DFT results

compound & case & method & remark & result \\
\hline
amorphous SiO2 surface with 4.1 OH groups per nm² & band of the O-H stretch of hydrogen-bonded OH bonded to Si (the highest in wavenumber of 3 such; one mode per cell) at the reacting site before the step O-H* + SiMe3Cl → O-SiMe3* + HCl, slab model with a cell area of 1.5 nm² & GGA-PBEsol & not checked against measurements; one small patch, and a learned potential made the glass; rough, from few k-points & total in-plane IR intensity per cell (both components added) 950 km/mol \\
Si(100)-(2×1) with coadsorbed NH2 and H (one pair per dimer, all NH2 along one edge of the dimer row) & band of the scissor of NH2 bonded to Si (2 modes per cell) at the reacting site after the step N-H* + SiMe3(NMe2) → N-SiMe3* + HNMe2, slab model with a cell area of 1.2 nm² & GGA-PBEsol & not checked against measurements; the product may have lower forms & infrared intensity I_⊥ (per cell, field perpendicular to the surface plane) 10 km/mol \\